Bi1 Nb3 Sb1 Te5 (011) surface (space group Fmm2) by r2SCAN+rVV10 (remark: may be polar) => E_surf 1.05 J m⁻²
B2 Nb1 Ru1 (021) surface (space group Pmc2₁) by PBEsol => E_surf 2.80 J m⁻²
Pt1 Zn4 (110) surface (space group P2₁3) by r2SCAN => E_surf 1.10 J m⁻²
Ca2 O4 Sn1 (111) surface (space group Pmc2₁) by r2SCAN => E_surf 1.34 J m⁻²
Al1 Nb1 Zr2 (010) surface (space group Cmcm) by r2SCAN => E_surf 1.99 J m⁻²
Br1 F3 H1 Si1 Y1 (100) surface (space group Cmcm) by r2SCAN => E_surf 0.01 J m⁻²
Cu1 Lu1 Te2 (01-12) surface (space group P3m1) by r2SCAN => E_surf 0.34 J m⁻²
TiPdSn (space group P-4m2), (110) surface by PBEsol (remark: may be polar) => E_surf 1.67 J m⁻²
Pd3 Si2 (110) surface (space group P2₁/m) by r2SCAN => E_surf 1.21 J m⁻²
Ge1 Li5 P3 (112) surface (space group Imm2) by r2SCAN => E_surf 0.56 J m⁻²
ordered In₀.₂₅Al₀.₇₅As (210) surface (space group P-43m) by r2SCAN+rVV10 => E_surf 1.08 J m⁻²
Cl6 Cu2 Ga2 Hg3 S2 (11-3) surface (space group C2/c) by r2SCAN => E_surf 0.13 J m⁻²